Relaxed structures from a DFT study of C on Sb's site at the Sb core of the 30° Shockley partial in GaSb (F-43m)

They can include metastable forms and reference structures, such as a clean host or a free molecule. Learned potentials proposed many of the starting structures, and made any amorphous part.

The defect in the dipole's cell (CGa288Sb287, charge -1), relaxed in r2SCAN:
576
Lattice="23.1983 -21.2788 1.0439 21.9976 21.2788 -0.9209 0 0 17.3492" pbc="T T T"
Sb 13.52 10.177 -0.389
Ga 31.095 11.113 -0.313
Sb 18.566 6.572 -0.197
Sb 26.132 6.629 -0.165
Ga 21.078 7.473 -0.163
Ga 28.628 7.521 -0.223
Sb 21.072 10.139 -0.177
Sb 28.61 10.178 -0.227
Ga 23.58 11.031 -0.171
Ga 16.044 11.051 -0.25
Sb 16.073 13.717 -0.22
Ga 26.094 14.585 -0.164
Sb 23.7 3.084 -0.078
Ga 18.593 3.895 -0.124
Ga 26.194 3.974 -0.106
Sb 23.592 13.693 -0.133
Ga 18.596 14.596 -0.144
Sb 26.133 17.243 -0.086
Sb 18.663 17.255 -0.056
Ga 21.187 18.155 -0.027
Ga 15.892 0.239 0.081
Ga 23.805 0.43 0.052
C 13.991 -0.485 0.169
Ga 29.061 -3.099 0.263
Ga 14.038 -2.554 0.27
Sb 31.695 -7.511 0.434
Sb 34.227 -3.878 0.433
Ga 11.659 -6.718 0.499
Ga 34.212 -6.566 0.535
Sb 11.758 -4.083 0.503
Sb 9.121 -7.525 0.639
Ga 6.627 -3.135 0.769
Ga 36.775 -3.035 0.929
Sb 6.718 -0.457 0.919
Ga 4.27 0.473 1.044
Sb 44.605 -0.456 1.18
Ga 42.127 0.451 1.245
Sb 4.587 3.119 1.303
Sb 36.935 -0.388 1.406
Ga 7.146 3.98 1.367
Sb 7.193 6.642 1.478
Ga 37.316 4.063 1.621
Sb 37.353 6.702 1.656
Ga 9.738 7.474 1.689
Ga 13.003 0.231 1.82
Sb 12.405 2.913 1.774
Sb 34.831 3.224 1.824
Ga 32.359 7.576 1.796
Sb 32.344 10.218 1.824
Ga 12.26 11.091 1.753
Ga 14.851 3.963 1.93
Sb 14.809 6.623 1.861
Sb 29.886 6.64 1.935
Sb 17.311 10.165 1.931
Ga 27.341 11.04 1.948
Sb 10.475 -0.674 1.994
Ga 29.942 3.983 2.003
Sb 22.362 6.614 2.013
Ga 17.322 7.503 1.953
Ga 24.865 7.499 2.003
Sb 24.841 10.154 1.992
Ga 19.824 11.047 1.988
Sb 19.842 13.707 2.027
Sb 27.34 13.69 1.983
Ga 22.353 14.594 2.045
Sb 32.516 -0.436 2.13
Sb 19.916 3.078 2.063
Sb 27.457 3.087 2.064
Ga 22.42 3.959 2.074
Sb 22.409 17.253 2.134
Ga 24.919 18.15 2.11
Sb 17.477 -0.455 2.205
Sb 25.113 -0.456 2.209
Ga 19.988 0.428 2.198
Ga 27.608 0.432 2.167
Ga 22.773 -17.264 2.347
Sb 20.267 -18.161 2.38
Sb 22.836 -14.608 2.428
Ga 25.349 -13.726 2.44
Ga 22.824 -6.638 2.439
Sb 22.759 -3.985 2.368
Sb 15.21 -3.884 2.38
Ga 17.719 -3.088 2.404
Ga 25.262 -3.108 2.372
Ga 17.845 -13.692 2.493
Sb 25.37 -11.068 2.472
Sb 17.847 -11.04 2.517
Ga 20.348 -10.166 2.471
Ga 27.887 -10.191 2.52
Sb 20.321 -7.514 2.452
Sb 27.877 -7.531 2.493
Ga 15.284 -6.56 2.491
Sb 30.351 -3.984 2.477
Ga 32.86 -3.054 2.529
Ga 30.394 -6.645 2.576
Ga 10.359 -3.255 2.591
Sb 32.95 -11.117 2.686
Ga 12.849 -10.194 2.656
Sb 12.836 -7.549 2.689
Sb 35.478 -7.505 2.74
Ga 34.807 0.709 2.659
Ga 7.834 -6.703 2.823
Sb 7.862 -4.064 2.885
Ga 38.012 -6.655 2.982
Ga 8.184 0.446 2.98
Sb 38.067 -3.992 3.07
Ga 40.617 -3.124 3.167
Sb 3.075 -0.46 3.21
Ga 0.598 0.456 3.28
Sb 40.892 -0.468 3.399
Ga 38.424 0.398 3.503
Sb 8.455 3.06 3.524
Sb 38.54 3.092 3.732
Ga 36.11 7.574 3.843
Ga 11.051 3.788 3.88
Sb 11.022 6.507 3.872
Ga 33.623 4.177 3.984
Sb 33.588 6.786 3.977
Ga 13.519 7.486 4.003
Sb 13.518 10.169 3.95
Ga 31.093 11.063 4.02
Sb 16.142 3.071 4.15
Sb 18.594 6.623 4.14
Ga 28.628 7.518 4.109
Sb 28.598 10.17 4.107
Ga 16.04 11.052 4.088
Sb 16.061 13.722 4.122
Sb 31.205 3.094 4.155
Ga 18.646 3.964 4.215
Ga 26.19 3.965 4.226
Sb 26.133 6.621 4.168
Ga 21.103 7.503 4.175
Sb 21.086 10.162 4.158
Ga 23.593 11.048 4.165
Sb 23.608 13.707 4.2
Ga 18.585 14.595 4.199
Ga 26.114 14.596 4.169
Sb 26.169 17.256 4.246
Ga 31.269 0.411 4.308
Sb 23.697 3.082 4.252
Sb 18.643 17.255 4.295
Ga 21.164 18.153 4.316
Sb 13.793 -0.477 4.401
Sb 28.798 -0.458 4.389
Sb 21.328 -0.45 4.362
Ga 16.289 0.417 4.414
Ga 23.827 0.429 4.356
Sb 24.009 -18.159 4.509
Ga 26.535 -17.265 4.523
Ga 21.491 -3.098 4.523
Ga 19.023 -17.263 4.569
Sb 19.082 -14.604 4.641
Sb 26.602 -14.607 4.613
Ga 21.585 -13.719 4.606
Sb 21.597 -11.062 4.637
Ga 24.105 -10.182 4.637
Sb 24.085 -7.526 4.617
Ga 26.597 -6.652 4.646
Ga 19.065 -6.634 4.622
Sb 19.004 -3.987 4.554
Sb 26.538 -3.996 4.565
Ga 14.036 -3.105 4.623
Ga 29.045 -3.104 4.607
Ga 29.13 -13.733 4.679
Sb 29.161 -11.067 4.703
Ga 16.592 -10.134 4.683
Sb 16.557 -7.476 4.655
Sb 14.116 -11.069 4.789
Ga 31.691 -10.193 4.826
Sb 31.701 -7.512 4.77
Ga 11.551 -6.628 4.847
Sb 11.54 -3.963 4.849
Sb 34.246 -3.881 4.768
Ga 34.22 -6.569 4.869
Sb 9.078 -7.568 4.975
Ga 6.684 -3.139 5.098
Ga 36.817 -3.079 5.245
Sb 6.948 -0.475 5.195
Ga 34.894 0.704 5.174
Ga 4.442 0.448 5.33
Sb 44.522 -0.455 5.548
Ga 42.042 0.455 5.632
Sb 4.611 3.106 5.629
Sb 37.181 -0.458 5.689
Ga 7.158 3.969 5.691
Sb 7.203 6.634 5.801
Ga 37.343 4.069 5.916
Sb 37.361 6.707 5.989
Ga 9.748 7.455 6.004
Sb 34.872 3.204 6.073
Ga 12.26 11.089 6.09
Sb 12.335 3.009 6.19
Sb 14.802 6.609 6.205
Ga 32.349 7.579 6.181
Sb 32.338 10.215 6.184
Ga 14.858 3.939 6.289
Ga 29.929 3.984 6.302
Sb 22.372 6.622 6.349
Sb 29.875 6.639 6.274
Ga 17.32 7.501 6.294
Ga 24.873 7.5 6.337
Sb 17.309 10.164 6.268
Sb 24.84 10.154 6.329
Ga 19.826 11.044 6.324
Ga 27.339 11.033 6.289
Sb 27.329 13.683 6.328
Sb 32.738 -0.377 6.412
Sb 19.939 3.088 6.4
Sb 27.446 3.085 6.403
Ga 22.437 3.967 6.413
Sb 19.847 13.704 6.36
Ga 22.358 14.595 6.377
Ga 24.927 18.157 6.433
Ga 20.107 0.437 6.536
Ga 27.55 0.43 6.542
Sb 22.418 17.254 6.46
Sb 17.631 -0.456 6.559
Sb 25.066 -0.459 6.563
Sb 20.251 -18.156 6.725
Ga 22.763 -17.262 6.69
Sb 22.755 -3.985 6.707
Ga 17.754 -3.106 6.719
Ga 25.256 -3.109 6.711
Ga 12.595 0.397 6.692
Sb 22.829 -14.605 6.769
Ga 17.85 -13.683 6.819
Ga 25.343 -13.718 6.781
Sb 25.37 -11.059 6.811
Sb 17.843 -11.03 6.847
Ga 20.348 -10.168 6.811
Sb 20.318 -7.518 6.795
Sb 27.886 -7.52 6.831
Ga 22.819 -6.638 6.778
Sb 15.273 -4.002 6.791
Sb 30.374 -3.963 6.809
Ga 27.89 -10.183 6.86
Ga 15.318 -6.65 6.856
Ga 30.408 -6.632 6.91
Ga 32.888 -3.015 6.851
Sb 32.956 -11.131 7.014
Ga 12.847 -10.214 6.96
Sb 12.838 -7.576 6.954
Sb 35.473 -7.507 7.082
Ga 10.318 -3.257 7.128
Ga 7.823 -6.722 7.168
Ga 38.004 -6.652 7.332
Sb 7.827 -4.084 7.257
Sb 38.047 -3.986 7.438
Ga 40.592 -3.113 7.517
Sb 3.122 -0.452 7.475
Ga 7.955 0.466 7.496
Ga 0.644 0.456 7.56
Sb 10.312 -0.666 7.743
Sb 40.773 -0.448 7.794
Ga 38.284 0.489 7.941
Sb 8.405 3.079 7.89
Sb 38.511 3.15 8.084
Sb 10.996 6.559 8.238
Ga 36.105 7.573 8.18
Ga 10.992 3.87 8.283
Ga 33.636 4.011 8.296
Sb 33.621 6.668 8.303
Ga 13.517 7.489 8.346
Sb 13.52 10.17 8.288
Sb 28.591 10.155 8.447
Ga 16.044 11.049 8.426
Ga 31.073 11.069 8.361
Sb 16.168 3.081 8.502
Sb 31.168 3.121 8.482
Sb 18.603 6.632 8.479
Sb 26.125 6.621 8.51
Ga 21.112 7.509 8.512
Ga 28.62 7.504 8.452
Sb 21.086 10.165 8.498
Ga 23.592 11.045 8.503
Sb 16.072 13.716 8.455
Sb 23.595 13.702 8.541
Ga 18.596 14.595 8.53
Ga 26.095 14.588 8.51
Ga 31.386 0.476 8.553
Sb 23.699 3.081 8.597
Ga 18.668 3.977 8.55
Ga 26.192 3.968 8.568
Sb 26.127 17.243 8.589
Sb 18.663 17.255 8.619
Ga 21.187 18.156 8.647
Sb 21.33 -0.451 8.747
Sb 28.889 -0.448 8.688
Ga 16.454 0.442 8.737
Ga 23.817 0.428 8.725
Sb 24.021 -18.16 8.837
Sb 14.009 -0.481 8.827
Ga 19.017 -17.251 8.915
Ga 26.546 -17.268 8.851
Sb 26.609 -14.61 8.941
Ga 21.58 -13.717 8.947
Sb 19 -3.987 8.9
Sb 26.545 -3.985 8.901
Ga 21.491 -3.102 8.867
Ga 29.057 -3.099 8.937
Sb 19.071 -14.588 8.984
Ga 29.14 -13.745 9.011
Sb 21.597 -11.06 8.977
Sb 29.163 -11.076 9.038
Ga 16.59 -10.173 9.037
Ga 24.105 -10.177 8.976
Sb 16.562 -7.525 9.028
Sb 24.088 -7.52 8.955
Ga 19.058 -6.639 8.965
Ga 26.601 -6.643 8.981
Ga 14.04 -3.14 8.973
Sb 14.093 -11.058 9.131
Sb 31.698 -7.522 9.107
Sb 34.227 -3.88 9.108
Ga 31.695 -10.209 9.16
Ga 11.612 -6.822 9.173
Ga 34.212 -6.569 9.21
Sb 11.63 -4.211 9.179
Sb 9.08 -7.579 9.313
Ga 6.618 -3.134 9.445
Ga 36.775 -3.036 9.603
Sb 6.663 -0.458 9.607
Ga 4.228 0.476 9.72
Sb 44.607 -0.455 9.856
Ga 42.129 0.452 9.919
Sb 4.581 3.117 9.982
Sb 36.937 -0.388 10.08
Ga 7.143 3.977 10.059
Sb 7.19 6.639 10.157
Ga 37.316 4.064 10.297
Sb 37.351 6.704 10.333
Ga 9.736 7.463 10.384
Ga 12.26 11.087 10.43
Sb 12.373 3.024 10.529
Sb 34.83 3.225 10.499
Sb 14.812 6.622 10.543
Ga 32.356 7.567 10.473
Sb 32.34 10.206 10.5
Ga 14.877 3.959 10.641
Sb 29.882 6.635 10.612
Ga 17.327 7.511 10.633
Sb 17.312 10.171 10.61
Ga 27.34 11.037 10.625
Sb 10.379 -0.679 10.68
Sb 19.933 3.087 10.746
Sb 27.453 3.085 10.741
Ga 29.939 3.978 10.68
Sb 22.369 6.621 10.69
Ga 24.87 7.501 10.68
Sb 24.841 10.156 10.669
Ga 19.827 11.051 10.665
Sb 19.843 13.71 10.703
Sb 27.334 13.688 10.659
Ga 22.354 14.596 10.722
Sb 32.513 -0.435 10.803
Ga 27.598 0.43 10.848
Ga 22.432 3.967 10.753
Sb 22.408 17.254 10.81
Ga 24.918 18.151 10.788
Sb 25.1 -0.454 10.899
Ga 20.085 0.437 10.919
Ga 22.773 -17.264 11.022
Sb 22.761 -3.982 11.049
Sb 17.603 -0.451 10.966
Ga 12.748 0.422 11.001
Sb 20.266 -18.158 11.053
Sb 22.835 -14.608 11.103
Ga 25.349 -13.726 11.114
Sb 25.369 -11.067 11.146
Ga 20.346 -10.167 11.15
Sb 20.319 -7.516 11.135
Ga 22.821 -6.636 11.117
Sb 30.35 -3.985 11.148
Ga 17.752 -3.102 11.068
Ga 25.263 -3.106 11.05
Ga 17.842 -13.684 11.175
Sb 17.84 -11.03 11.208
Ga 27.887 -10.19 11.193
Sb 27.875 -7.53 11.166
Ga 15.313 -6.649 11.209
Ga 30.394 -6.648 11.246
Sb 15.272 -4.002 11.151
Ga 32.859 -3.054 11.202
Ga 12.847 -10.211 11.335
Ga 10.347 -3.267 11.292
Ga 34.806 0.709 11.331
Sb 32.951 -11.125 11.367
Sb 12.834 -7.571 11.368
Sb 35.479 -7.508 11.415
Ga 7.828 -6.713 11.501
Sb 7.849 -4.072 11.561
Ga 38.012 -6.657 11.657
Sb 38.067 -3.993 11.745
Ga 8.124 0.445 11.67
Ga 40.618 -3.125 11.842
Sb 3.069 -0.46 11.899
Ga 0.593 0.455 11.962
Sb 40.895 -0.468 12.074
Ga 38.426 0.398 12.177
Sb 8.461 3.055 12.213
Sb 38.54 3.091 12.407
Ga 36.11 7.574 12.523
Sb 11.011 6.517 12.592
Sb 13.518 10.167 12.627
Ga 11.055 3.8 12.676
Ga 33.623 4.178 12.661
Sb 33.588 6.786 12.655
Ga 13.515 7.483 12.688
Ga 31.093 11.061 12.695
Sb 31.205 3.094 12.832
Sb 18.593 6.621 12.818
Sb 26.133 6.621 12.847
Ga 28.628 7.517 12.787
Sb 21.086 10.161 12.835
Sb 28.597 10.168 12.784
Ga 23.593 11.047 12.842
Ga 16.039 11.052 12.768
Sb 16.061 13.722 12.799
Ga 26.114 14.595 12.847
Sb 16.141 3.071 12.86
Sb 23.697 3.082 12.935
Ga 18.646 3.963 12.893
Ga 26.191 3.964 12.906
Ga 21.103 7.503 12.851
Sb 23.608 13.706 12.877
Ga 18.585 14.594 12.876
Sb 26.168 17.254 12.923
Ga 31.269 0.411 12.983
Sb 18.643 17.255 12.971
Ga 21.165 18.152 12.994
Sb 28.799 -0.458 13.066
Sb 21.327 -0.447 13.11
Ga 16.301 0.418 13.12
Ga 23.827 0.43 13.065
Sb 24.007 -18.159 13.185
Ga 19.023 -17.263 13.243
Ga 26.532 -17.264 13.202
Sb 19.007 -3.982 13.241
Sb 26.538 -3.996 13.242
Ga 21.495 -3.097 13.207
Sb 19.082 -14.604 13.318
Sb 26.601 -14.607 13.288
Ga 21.585 -13.719 13.281
Sb 21.597 -11.062 13.314
Ga 24.105 -10.182 13.312
Sb 24.085 -7.526 13.293
Ga 26.597 -6.652 13.32
Ga 19.064 -6.63 13.306
Ga 14.037 -3.111 13.323
Ga 29.046 -3.105 13.281
Sb 13.811 -0.477 13.337
Ga 29.128 -13.731 13.357
Sb 29.16 -11.065 13.377
Ga 16.591 -10.13 13.391
Sb 16.556 -7.471 13.398
Sb 31.7 -7.508 13.442
Sb 34.246 -3.88 13.441
Sb 14.116 -11.069 13.474
Ga 31.688 -10.188 13.5
Ga 11.549 -6.63 13.519
Ga 34.22 -6.568 13.542
Sb 11.539 -3.965 13.54
Sb 9.078 -7.571 13.651
Ga 6.684 -3.144 13.78
Ga 34.895 0.703 13.846
Ga 36.817 -3.079 13.919
Sb 6.95 -0.48 13.897
Ga 4.446 0.448 14.018
Sb 44.522 -0.457 14.231
Ga 42.042 0.453 14.309
Sb 4.61 3.108 14.307
Sb 37.182 -0.459 14.362
Ga 7.158 3.971 14.371
Sb 7.201 6.638 14.479
Ga 37.343 4.067 14.592
Sb 34.873 3.202 14.748
Sb 37.362 6.706 14.666
Ga 9.737 7.486 14.698
Ga 12.26 11.095 14.765
Sb 12.383 2.832 14.941
Sb 14.795 6.596 14.882
Ga 32.352 7.588 14.858
Sb 17.307 10.154 14.945
Sb 32.342 10.226 14.862
Ga 14.818 3.926 14.997
Ga 29.933 3.988 14.979
Sb 22.364 6.614 15.027
Sb 29.879 6.645 14.95
Ga 17.309 7.488 14.972
Ga 24.867 7.497 15.015
Sb 24.839 10.151 15.006
Ga 19.822 11.039 15.001
Ga 27.338 11.033 14.966
Sb 19.846 13.7 15.036
Sb 27.332 13.682 15.005
Sb 32.742 -0.378 15.085
Sb 19.922 3.08 15.082
Sb 27.45 3.087 15.081
Ga 22.425 3.96 15.093
Ga 22.357 14.592 15.054
Sb 22.419 17.252 15.136
Ga 24.929 18.156 15.111
Ga 27.56 0.432 15.224
Sb 25.079 -0.459 15.254
Sb 17.504 -0.443 15.34
Ga 20.013 0.432 15.263
Sb 20.251 -18.159 15.398
Ga 22.762 -17.263 15.366
Sb 22.83 -14.606 15.444
Sb 22.755 -3.986 15.39
Ga 17.731 -3.083 15.384
Ga 25.257 -3.11 15.391
Ga 17.852 -13.689 15.5
Ga 25.343 -13.718 15.456
Sb 25.371 -11.06 15.485
Sb 17.849 -11.037 15.536
Ga 20.35 -10.165 15.489
Ga 27.89 -10.182 15.534
Sb 20.319 -7.513 15.476
Sb 27.887 -7.52 15.504
Ga 22.822 -6.639 15.456
Sb 30.375 -3.961 15.482
Ga 32.889 -3.015 15.525
Ga 12.85 -10.197 15.64
Sb 12.838 -7.554 15.636
Ga 15.288 -6.559 15.579
Ga 30.408 -6.629 15.583
Sb 15.227 -3.882 15.554
Sb 32.949 -11.11 15.695
Sb 35.473 -7.502 15.755
Ga 7.826 -6.722 15.846
Ga 10.324 -3.26 15.832
Sb 7.834 -4.088 15.933
Ga 12.903 0.179 15.879
Ga 38.004 -6.65 16.008
Sb 38.047 -3.984 16.112
Ga 40.592 -3.113 16.193
Sb 3.131 -0.453 16.16
Ga 0.651 0.456 16.241
Ga 8.029 0.488 16.165
Sb 10.38 -0.678 16.46
Sb 40.771 -0.448 16.47
Ga 38.282 0.488 16.615
Sb 8.437 3.102 16.558
Sb 38.512 3.148 16.759
Ga 11.044 3.874 16.938
Sb 11.001 6.563 16.903
Ga 36.107 7.577 16.855
Ga 33.638 4.013 16.97
Sb 33.624 6.672 16.978
Ga 13.516 7.498 17.015
Ga 31.396 0.477 17.228
Sb 16.085 2.956 17.175
Sb 31.172 3.122 17.157
Sb 21.313 -0.453 17.424
Sb 28.902 -0.448 17.363
Sb 24.02 -18.16 17.513
Ga 26.544 -17.267 17.525
Ga 21.474 -3.104 17.542
Ga 19.019 -17.258 17.589
Sb 26.608 -14.61 17.616
Ga 21.582 -13.718 17.621
Sb 24.093 -7.522 17.63
Ga 19.054 -6.619 17.64
Sb 18.977 -3.969 17.576
Sb 26.549 -3.987 17.576
Sb 19.077 -14.599 17.658
Ga 29.137 -13.742 17.686
Sb 21.601 -11.061 17.651
Sb 29.162 -11.073 17.713
Ga 16.586 -10.158 17.711
Ga 24.109 -10.179 17.651
Sb 16.557 -7.502 17.704
Ga 26.605 -6.645 17.656
Sb 14.094 -11.051 17.806
Ga 31.689 -10.193 17.837
